DFT results

Formula & Functional & Remark & Static dielectric constant (at 0 K) \\
\hline
rhombohedral perovskite potassium metaniobate & r2SCAN+rVV10 with PBEsol's Born charges and ε∞ & this method missed its lab check; the cell is polar, so this may be a frozen ferroelectric's response; one mode may be slightly unstable & 42 \\